| Crystal | Case | Functional | Remark | Reaction energy (each species adsorbed separately) [eV] |
|---|---|---|---|---|
| adsorbed CH3OH splitting into adsorbed CH3 and OH on Rh(211) predosed with 1.7 (Cp) per nm² | supercell area of 1.78 nm² | optB88-vdW//rev-vdW-DF2 | not checked against measurements; the search may have missed a lower arrangement of the layer | -0.87 |
| surface reaction SiH4* → SiH3* + H* over Ir(211) in the presence of 1.6 adsorbed acac groups per nm² | 1.82 nm² cell, acac: acetylacetonate | rev-vdW-DF2 | not checked against measurements; the layer rearranges into a lower form than its reference; it may split as it lands; a bond is so stretched that an adsorbate may be little more than its pieces; the layer rearranges into a higher form than its reference, and a lower one may exist; an adsorbed state may be short-lived; the layer has a lower arrangement that the search missed; the search may have missed a lower arrangement of the layer | -2.63 |
| reaction Ni(EtCp)2* + H* → Ni(EtCp)* + EtCpH* on Al-terminated NiAl(100) | EtCpH: 1-ethylcyclopentadiene | optB88-vdW//rev-vdW-DF2 | this method puts whole depositions too far uphill | -3.36 |
| reaction Al(iPr-amd)I* → Al(iPr-amd)* + I* on Al/Cu-terminated η2-CuAl(001) (axes b < c < a) | iPr-amd: N,N'-diisopropylacetamidinate | r2SCAN+rVV10//rev-vdW-DF2 | this method puts whole depositions too far uphill | 0.68 |